Simulation summary

Calculations on H2PbRu2As2O10 (space group C2/m) with DFT-PBE (remark: not the ground state; doubtful: the gap is so narrow that the bands may be crossed or inverted) yield a calculated band gap of 0.13 eV.